First-principles data

compound; space group; system; method; remark; result
MoIr3; P63/mmc; (0001) slab, 6.6 Å film; PBEsol; -; electronic density of states near the Fermi level (within about 0.2 eV) 0.641 states/eV per atom
beta-WB; Cmcm; (100) surface, 7.9 Å film; LDA; -; electronic density of states near the Fermi level (within about 0.2 eV) 0.530 states/eV per atom
IrCo; Pnma; -; r2SCAN; -; "electronic density of states near the Fermi level (within about 0.2 eV) 1.060 states/eV per atom; spin polarization near EF 0.38 %; maximum atom-resolved spin moment 1.887 μB"
LaPdGeN; P4/nmm; (100) slab, 3.9 Å film; r2SCAN; doubtful; electronic density of states near the Fermi level (within about 0.2 eV) 0.344 states/eV per atom